Calculated properties

- β-Si3N4(0001) with 6.0 NH2 and 6.0 NH per nm², etch step (*N)2(*NH)Si(CH3) + H2O(g) → (*N)2(*NH)Si(OH) + CH4(g) (H2O replacing CH3), 1.50 nm² cell: HSE06-D3(BJ)//r2SCAN+rVV10 calculated electronic gap of the starting thin slab model, counting surface states 4.18 eV, pre-reaction highest occupied energy level of the slab with respect to vacuum -4.92 eV, lowest unoccupied orbital energy of the initial slab on the absolute vacuum scale -0.74 eV, calculated electronic band gap of the thin slab model at the end of the step, including surface states, with any evolved gas removed 4.39 eV, E_HOMO − E_vac of the slab (after the step, any gaseous product desorbed) -5.08 eV, vacuum-referenced energy of the slab's lowest unoccupied state after reaction and desorption of any volatile product -0.69 eV
- α-cristobalite SiO2(101) with a single-silanol density of 4.9 nm⁻², reaction Zn-O-H* + LaCp3 → Zn-O-La(C5H5)2* + CpH (next cycle's ligand exchange; following O-H* + ZnMe2 → O-ZnMe* + CH4 and then O-ZnMe* + H2O → O-Zn(OH)* + CH4; the grafted Zn is bonded to one O and one OH of the surface), 1.63 nm² cell: HSE06-D3(BJ)//r2SCAN+rVV10 calculated E_gap (thin slab, incl. surface states, before reaction) 6.74 eV, vacuum-aligned highest occupied eigenvalue of the initial slab -8.38 eV, position of the initial slab's lowest empty electronic state relative to E_vac -1.64 eV
- clean InP(001)-2×4 with mixed dimers, reaction SbH3(g) → SbH2* + H* (dissociative adsorption; SbH2 goes to the In atom and H to the P atom) at the two atoms of one dimer (bare In and bare P), 2.77 nm² cell: HSE06-D3(BJ)//r2SCAN+rVV10 (remark: its k-points omit Γ, so the gap may be too wide) calculated E_gap (thin slab, incl. surface states, before reaction) 1.69 eV, vacuum-aligned highest occupied eigenvalue of the initial slab -4.76 eV, position of the initial slab's lowest empty electronic state relative to E_vac -3.08 eV, calculated HOMO–LUMO gap of the thin slab at the TS (including surface states) 1.36 eV, calculated final-state thin-slab band gap (products adsorbed, surface states included) 1.67 eV
- clean AlAs(001)-c(4×4)β, reaction Al(CH3)3(g) → Al(CH3)2* + CH3* (dissociative adsorption) at the two atoms of one dimer (bare As and bare As), the dimer is the middle one of its block, 1.28 nm² cell: HSE06-D3(BJ)//r2SCAN+rVV10 (remark: its k-points omit Γ, so the gap may be too wide) calculated E_gap (thin slab, incl. surface states, before reaction) 1.63 eV, vacuum-aligned highest occupied eigenvalue of the initial slab -5.55 eV, position of the initial slab's lowest empty electronic state relative to E_vac -3.92 eV, calculated HOMO–LUMO gap of the thin slab at the TS (including surface states) 1.16 eV, calculated final-state thin-slab band gap (products adsorbed, surface states included) 1.71 eV
- hydroxylated α-Al2O3(0001), with 15.3 bridging OH per nm², reaction O-H* + BMe3 → O-BMe2* + CH4 (first ligand exchange), 1.37 nm² cell: HSE06-D3(BJ)//r2SCAN+rVV10 calculated E_gap (thin slab, incl. surface states, before reaction) 5.65 eV, vacuum-aligned highest occupied eigenvalue of the initial slab -6.33 eV, position of the initial slab's lowest empty electronic state relative to E_vac -0.68 eV, calculated gap between the highest occupied and lowest unoccupied levels of the reacted thin slab (surface states included, any gaseous product removed) 5.74 eV, E_HOMO − E_vac of the slab after the reaction step with any gaseous product removed -6.55 eV, vacuum-referenced LUMO level of the slab after the step and desorption of any gaseous product -0.82 eV
- Si(100)-(2×1):H with one H per dimer atom, etch step (*Si)2(*SiH)SiF + HF(g) + H2O(g) → (*Si)(*SiH)SiF2 + *SiH + H2O(g) (HF breaking the Si-Si back bond, with H2O as the proton's relay; doped with P; P in place of a subsurface Si, two bonds from the site), 1.18 nm² cell: HSE06-D3(BJ)//r2SCAN+rVV10 (remark: a state is metallic, and so sensitive to the k-mesh; its electronic state is in doubt; its k-points omit Γ, so the gap may be too wide) calculated electronic gap of the starting thin slab model, counting surface states 0.00 eV
- otherwise H-covered 4H-SiC(11-20), reaction F* + H* → HF(g) (recombinative desorption) at two bonded surface atoms (Si-F and C-H), 1.07 nm² cell: HSE06-D3(BJ)//r2SCAN+rVV10 (remark: its k-points omit Γ, so the gap may be too wide) calculated E_gap (thin slab, incl. surface states, before reaction) 4.57 eV, vacuum-aligned highest occupied eigenvalue of the initial slab -6.18 eV, position of the initial slab's lowest empty electronic state relative to E_vac -1.61 eV, calculated HOMO–LUMO gap of the thin slab at the TS (including surface states) 3.07 eV, calculated gap between the highest occupied and lowest unoccupied levels of the reacted thin slab (surface states included, any gaseous product removed) 2.69 eV, E_HOMO − E_vac of the slab after the reaction step with any gaseous product removed -5.43 eV
- Si0.5Ge0.5(100) with each Si–Ge dimer capped by OH at Si and H at Ge, alternating sides along the row, etch step (*GeH)(*Si)2Si(OH) + HBr(g) → (*GeH)(*Si)2SiBr + H2O(g) (HBr replacing OH), at the Si that starts bonded to O at 1.66, Si at 2.35, Si at 2.36 and Ge at 2.47 Å, whose 1.66 Å bond breaks, 1.22 nm² cell: HSE06-D3(BJ)//r2SCAN+rVV10 (remark: its k-points omit Γ, so the gap may be too wide; one random arrangement of the alloy) calculated electronic gap of the starting thin slab model, counting surface states 1.89 eV, pre-reaction highest occupied energy level of the slab with respect to vacuum -4.99 eV, lowest unoccupied orbital energy of the initial slab on the absolute vacuum scale -3.10 eV, calculated HOMO–LUMO gap of the thin slab at the transition state, including surface states 1.85 eV, calculated electronic band gap of the thin slab model at the end of the step, including surface states, with any evolved gas removed 1.91 eV, E_HOMO − E_vac of the slab (after the step, any gaseous product desorbed) -5.21 eV